formula & system & functional & remark & result \\
\hline
Ag at the coincidence interface of Rh(111) with β-Si3N4(0001) & substituting for Rh 1.1 Å from the interface plane, one solute atom per 1.56 nm², matched at 25:3 surface cells, rotated by 30°, Si3N4 strained by 2% and 2% & DFT (r2SCAN) & not checked against measurements; an idealized interface, with no sites tried inside the Si3N4 & segregation energy from a substitutional site in bulk Rh (negative if bound) -0.76 eV \\
an S vacancy with added F near the interface of h-BN on monolayer MoS2 & 1.5 Å into the monolayer MoS2 from interface 1 & r2SCAN+rVV10 & one site in one model; the defect moves or rebonds away from this site; includes a wider rearrangement of the stack; not checked against measurements & binding energy (positive if bound) relative to a free F atom (charge 0 before and after) 4.50 eV; binding energy (positive if bound) relative to a free F atom (Fermi level at the VBM of monolayer MoS2) 5.57 eV; binding energy (positive if bound) relative to a free F atom (Fermi level at mid-gap of monolayer MoS2) 4.71 eV \\